Simulation summary

Calculations on CoNi₂Si₆ [#139] with r2SCAN yield an E_f of -0.41 eV atom⁻¹.

With r2SCAN, we obtain for ordered Fe₃Si₀.₅Ge₀.₅ [#123] (ferromagnetic configuration) (remark: doubtful: it includes the strain energy of another functional's geometry) an E_f of -0.07 eV atom⁻¹.

Calculations on B₇NP₃As₃ [#160] with r2SCAN yield an E_f of -0.17 eV atom⁻¹.

Calculations on Na₂AgF₃ [#164] with PBEsol yield an E_f of -2.10 eV atom⁻¹.

Calculations on Zr₆W [#148] with GAM (remark: doubtful: it includes the strain energy of another functional's geometry) yield an E_f of 0.16 eV atom⁻¹.

With LDA, we obtain for NpB₂C [#166] an E_f of -0.16 eV atom⁻¹.

Calculations on C10H7I2NO3S [P-1] with LDA (remark: doubtful: it includes the strain energy of another functional's geometry) yield an E_f of -0.28 eV atom⁻¹.

Calculations on La₂NiO₄ [#139] with PBEsol yield an E_f of -2.68 eV atom⁻¹.

With HSE06, we obtain for BaPb4Se5 [Immm] an E_f of -0.94 eV atom⁻¹.

With PBEsol, we obtain for GaAl₆N₄As₃ [#160] an E_f of -0.52 eV atom⁻¹.

Calculations on Ti₄TaAl₅ [#123] with SCAN+rVV10 (remark: doubtful: it includes the strain energy of another functional's geometry) yield an E_f of -0.41 eV atom⁻¹.

With PBEsol, we obtain for Ba₃Al₂GeSi [#15] an E_f of -0.44 eV atom⁻¹.

Calculations on Mg₂Zr₄CN [#164] with r2SCAN yield an E_f of -0.79 eV atom⁻¹.

Calculations on BaSrZr₂O₆ [#51] (Pmma ordering, 33% unlike pairs) with MACE-MPA-0 (machine-learned potential) yield an E_f of -3.38 eV atom⁻¹.

With r²SCAN+SOC, we obtain for Cu₃IrGa₈ [#221] an E_f of -0.17 eV atom⁻¹.

Calculations on Ba₂InSnP [#11] with PBEsol yield an E_f of -0.78 eV atom⁻¹.